{"formula": "hexagonal MgB2", "case": "Ta_Mg, sublattice concentration 1/18", "xc": "HSE", "remark": "doubtful: it includes the strain energy of another functional's geometry", "substitution energy [eV]": -2.40}